| formula | system | theory | remark | result |
|---|---|---|---|---|
| substitutional tungsten impurity on a host site 2.3 Å below the stepped (321) face of molybdenum | - | RPBE on rescaled rev-vdW-DF2 geometries | the same calculation in rev-vdW-DF2 missed its lab check on pure metals | energy to replace one molybdenum atom with tungsten using the elemental solids as reservoirs 0.00 eV; energy change on moving the impurity to this site from an equivalent site 4.0 Å below the surface -0.01 eV |
| Cu in place of one Si atom in the top plane of the Si-terminated MnP-type RhSi(011) surface | axes b < a < c | BEEF-vdW on rescaled rev-vdW-DF2 geometries | the same calculation in rev-vdW-DF2 missed its lab check on pure metals | energy to replace one silicon atom with copper using the elemental solids as reservoirs 1.60 eV; energy change on moving the impurity to this site from an equivalent site 4.2 Å below the surface -0.72 eV |
| Zn in place of one Al atom in the top plane of the Al-terminated RuAl(100) surface | - | BEEF-vdW on rescaled rev-vdW-DF2 geometries | the same calculation in rev-vdW-DF2 missed its lab check on pure metals | energy to replace one aluminum atom with zinc using the elemental solids as reservoirs 0.60 eV; energy change on moving the impurity to this site from an equivalent site 5.8 Å below the surface -1.13 eV |
| substitutional O on the Si site 2.3 Å below the Mo/Si-terminated (110) surface of tetragonal MoSi2 | - | r2SCAN+rVV10 on rescaled rev-vdW-DF2 geometries | the same calculation in rev-vdW-DF2 missed its lab check on pure metals | substitution energy of O for Si (O referenced to gas-phase H2O minus H2, Si to solid Si) 3.64 eV; energy change on moving the impurity to this site from an equivalent site 4.5 Å below the surface -0.27 eV |
| amorphous Ta36Si14N50 with one Ta atom replaced by Ru | mean over sites | RPBE on r2SCAN geometries | not checked against measurements; a learned potential made the glass; only 1 site gave a value | substitution energy relative to bulk Ru and bulk Ta 0.87 eV |
| Al_Cu defect 3.6 Å below the Cu(100) surface | - | r2SCAN+rVV10 on rescaled rev-vdW-DF2 geometries | the same calculation in rev-vdW-DF2 missed its lab check on pure metals | energy to replace one copper atom with aluminum using the elemental solids as reservoirs -0.71 eV; energy change on moving the impurity to this site from an equivalent site 5.4 Å below the surface 0.01 eV |
| single Ta-for-Rh substitution 4.3 Å under the mixed Al–Rh termination of RhAl(110) | - | RPBE on rescaled rev-vdW-DF2 geometries | the same calculation in rev-vdW-DF2 missed its lab check on pure metals | energy to replace one rhodium atom with tantalum using the elemental solids as reservoirs 3.43 eV |
| Ag_W defect 3.1 Å below the W(100) surface | - | rev-vdW-DF2 | this method missed its lab check on pure metals | energy to replace one tungsten atom with silver using the elemental solids as reservoirs 2.52 eV; energy change on moving the impurity to this site from an equivalent site 4.6 Å below the surface -0.01 eV |